Computed values

Crystal & Case & Method & Remark & Energy change on adsorption of the intact molecule (negative if bound) [eV] \\
\hline
amorphous HfO2 with 6.7 OH per nm² & tetraisopropoxohafnium adsorbed on a full inhibitor layer of (dimethylamino)trimethylsilane (bound by SiMe3(NMe2) + H* → SiC3H9* + C2H7N; 2.5 per nm²), less one molecule per cell,, 1.19 nm² cell & HSE06-D3(BJ)//r²SCAN+rVV10 & not checked against measurements; one patch of a glass that a learned potential made & -1.42 \\